Simulation summary

strained cells' levels (r2SCAN, without spin-orbit coupling) predicts that rucklidgeite (PbBi₂Te₄) (temperature: 600, bands: hse06, carriers: holes, doping: 19) has a holes' deformation potential of 3.5 eV.